{"compound": "ScOI", "system": "Br substituting for I (2-fold site) in a sheet, 25% Br", "method": "HSE06", "remark": "doubtful", "CBM depth below vacuum [eV]": 3.36}
{"compound": "GaCu3Mg2", "space_group": "P63/mmc", "system": "Sn_Ga, 25% Sn-doped", "method": "LDA", "remark": "doubtful", "N(E) within ~0.4 eV of E_F [states/eV per atom]": 0.284}
{"compound": "PbSnPo2", "space_group": "R-3m", "system": "(11-20) surface, 9.2 Å film", "method": "r²SCAN", "surface energy γ [J/m2]": 0.21}
{"compound": "Pt3NiCaO8", "space_group": "R-3m", "system": "Ni_Pt^0, supercell size: 26 atoms, reference: pure elements", "method": "r2SCAN+rVV10", "remark": "doubtful: it includes the strain energy of another functional's geometry", "defect formation enthalpy ΔH_f [eV]": -0.76}
{"compound": "Cu6Pt5Pd2NiCo2", "space_group": "P1", "method": "EAM (force field)", "bulk elastic modulus [GPa]": 158}
{"compound": "SrMn2Sb2", "space_group": "P-3m1", "system": "S substituting for Sb, 1 in 12", "method": "HSE06", "calculated widest band gap in the vicinity of the Fermi level [eV]": 0.653, "calculated occupied-unoccupied gap [eV]": 0.000}
{"compound": "Cu3AsS4", "space_group": "P-43m", "system": "Mo_Cu, substituted fraction x = 1/12", "method": "PBEsol", "substitution energy E_sub [eV]": 0.02}
{"compound": "Ga2PdHf6", "space_group": "P-62m", "system": "(10-10)-oriented surface, 13.5 Å thick film", "method": "r²SCAN", "work function Φ [eV]": 4.11}